DFT results

According to rev-vdW-DF2//r2SCAN+rVV10, the ligand transfer F* + Al(CH3)3 → CH3* + AlF(CH3)2, which hands CH3 to a top Si atom (originally bonded to 3 O and 1 F) on amorphous SiO2 with 4.1 F per nm² (1.45 nm² cell) (remark: r2SCAN+rVV10 missed its lab check on barriers; one patch of a glass that a learned potential made) has an intrinsic activation energy (relative to the adsorbed reactant) of 0.87 eV, a saddle-point energy relative to the separated reactants of 0.34 eV, an energy barrier of the back reaction from the adsorbed products of 1.66 eV and an overall activation barrier including product desorption (maximum energy increase from any state to a subsequent one) of 0.87 eV.

At the HSE06-D3(BJ)//r2SCAN+rVV10 level, the etch step (*Si)(*SiF)SiF2 + HF(g) → (*SiF)SiF3 + *SiH (HF breaking the Si-Si back bond; once the site has reacted with 1 F2) on F-terminated Si(110) (one F per surface Si atom) (1.25 nm² supercell) (remark: r2SCAN+rVV10 missed its lab check on barriers) shows an energy barrier from the adsorbed reactants to the transition state of 1.34 eV, a saddle-point energy relative to the separated-reactant asymptote of 1.12 eV and a back-reaction barrier of 2.96 eV.